DFT results

| Formula | Symmetry | System | Theory | Result | measured |
|---|---|---|---|---|---|
| trirutile Ta2MgO6 | - | uniaxial strain ε = +3.6% along [001] | RPBE | hole mass (harmonic mean over directions) 1.809 m_e | - |
| Cr2SeTe | Pmn21 | +2.4% uniaxial strain along [100], other dimensions held | MACE-MPA-0 (machine-learned potential) | energy relative to the unstrained cell 2.827 meV/atom; uniaxial stress, positive in tension 1.782 GPa | - |
| monoclinic HfO2 | P21/c | - | LDA | energy of formation -3.90 eV/atom | formation enthalpy -1144.7 kJ/mol (monoclinic, 298 K) |
| CdI2-type HfS2 | - | (0001) biaxial strain, ε = -3.6% | LDA | energy relative to the unstrained cell 32.99 meV/atom; mean in-plane stress, positive in tension -7.390 GPa | - |
| Cu-Co-Ni compound CuCo2Ni | I4/mmm | - | SevenNet-l3i5 (machine-learned potential) | shear modulus (Hill average) 83.55 GPa; Young's modulus (Hill average) 224.6 GPa; elastic constant C11 286.0 GPa; elastic constant C12 214.9 GPa; elastic constant C13 208.4 GPa; elastic constant C33 333.1 GPa | - |
| Cu4LiPAs2 | P4/mmm | external pressure of 12 GPa | PBEsol | density of states within about 0.2 eV of the Fermi level 0.308 states/eV per atom | - |
| Ag4FCl3 | P4/mmm | (110) biaxial strain, ε = +1% | PBEsol | volume 19.0 Å³/atom | - |
| LuYZrTa | Pmm2 | - | PBE | density of states within about 0.2 eV of the Fermi level 1.062 states/eV per atom; mean Fermi velocity 2.411 10⁵ m/s | - |
| NiZnTi2O6 | R3 | -1% uniaxial strain along [1-100] | rigid-ion Morse (force field) | energy relative to the unstrained cell 0.861 meV/atom; uniaxial stress, positive in tension -2.662 GPa | - |
| SrCu2O3 | Cmmm | -3.6% biaxial strain in the (010) plane | PET-MAD-S 1.6 (machine-learned potential) | energy relative to the unstrained cell 21.26 meV/atom; mean in-plane stress, positive in tension -7.737 GPa | - |
| ordered In0.2Al0.8N | R-3m | (0001) biaxial strain, ε = -2.25% | AM05 | hole mass (harmonic mean over directions) 0.689 m_e; energy relative to the unstrained cell 18.72 meV/atom; mean in-plane stress, positive in tension -15.29 GPa | - |
| CaEu2Al3Si3 | P63/mmc | - | PBE+U | volume 23.3 Å³/atom | - |